DFT results

## clean Cu(111) surface, reaction MoO2Cl2 → MoO2Cl* + Cl*, 0.88 nm² supercell
rev-vdW-DF2//r2SCAN+rVV10 results
remark: not checked against measurements
reaction energy (from the separated reactants to the adsorbed products, with the surface annealed): -1.23 eV

## diamond cubic Si (Fd-3m), interstitial Tc, charge 0, spin 1/2, about D2d symmetry, nucleus: Si with 4 Si at 2.33 to 2.39 Å and 1 Tc at 2.45 Å, 2.45 Å from the atom with the most spin, mean of 4 alike
HSE results
remark: sensitive to the k-mesh; the isotropic part lacks core polarization
principal ²⁹Si hyperfine value (smallest in size): 2.04 MHz
principal ²⁹Si hyperfine value (middle in size): 2.95 MHz
principal ²⁹Si hyperfine value (largest in size): -24.9 MHz

## a-InGaZnO (In:Ga:Zn = 1:3:2), O atom (bonded to 2 Ga and 2 Zn; 3.98 Å from the defect) at an O vacancy holding two H (charge +2; as one H on metal and a hydroxyl; the missing O was bonded to 1 In, 1 Ga and 2 Zn; nearest metals Ga at 1.7 Å, Zn at 2.1 Å, Zn at 2.3 Å, In at 2.8 Å and Ga at 3.5 Å)
HSE06 on r2SCAN geometries results
remark: such values missed their lab check; a learned potential made the glass
quadrupole coupling C_Q of ¹⁷O: 1.29 MHz

## bare RuAl(110), N atom (bonded to 2 C and Si, and to Ru of the surface) of intact adsorbed SiH3(NMe2), coverage 1.00 per nm²
r2SCAN ΔSCF on r2SCAN+rVV10 geometries results
remark: its lab check passed, but had no case like this; at best metastable, as a reacted form is lower
core-level N 1s binding energy (from the Fermi level, calibrated to one measured line): 399.52 eV